formula  symmetry  case  functional  remark  result
TiN(111) with a full NH adlayer extending the nitrogen sublattice  -  surface N atom (bonded to 3 Ti, and to Zn of the adsorbate; level with the adsorbate-free surface's top heavy atom) beside the adsorbed product of the step N-H* + ZnEt2 → N-ZnEt* + C2H6, areal coverage of 1.08 per square nanometer  r²SCAN+rVV10  an idealized termination; the product may have lower forms  shortest bond length N-Ti 1.91 Å; longest bond length N-Ti 2.01 Å; bond length N-Zn (to the adsorbate) 1.93 Å
Re  P6_3/mmc, No. 194  vacancy-mediated Cd diffusion, on the Re sublattice, in a pair with one Re vacancy  RPBE on r²SCAN geometries  not checked against measurements  migration barrier (within the (001) plane) 1.73 eV; upper bound on the migration barrier (in all three dimensions) 1.87 eV; top of the highest hop in which the guest moves (above the lowest guest-vacancy pair) 1.03 eV; solute-vacancy binding energy (positive if they attract) 0.38 eV
clean amorphous HfO2 surface  -  recoil ejection of O from the surface, T = 0 K, cell area A = 1.19 nm², E_recoil = 11.48 eV, outward and ⊥ surface, O bound to 4 substrate Hf atoms, height −2.20 Å relative to the topmost atom, single trajectory  r²SCAN molecular dynamics  a learned potential made the glass  kinetic energy of the O along the normal (at 48.05 fs) 1.51 eV; kinetic energy of the O along the normal (at 61.43 fs) 1.12 eV; kinetic energy of the O along the normal (at 73.87 fs) 0.97 eV
product complex of the gas-phase ligand exchange Hf(N(CH3)2)4 + SiH2I2 → Hf(N(CH3)2)3I + SiH2IN(CH3)2  -  spin-zero state  r²SCAN-D4//ωB97X-D3(BJ)  not checked against measurements  enthalpy at 298 K relative to the separated reactants -133.6 kJ/mol